Pb2CN2BrCl (Cm, no. 8)
functional: r²SCAN
mean Cl–neighbor distance (14 nearest neighbors): 3.491 angstrom
mean Br–neighbor distance (14 nearest neighbors): 3.563 angstrom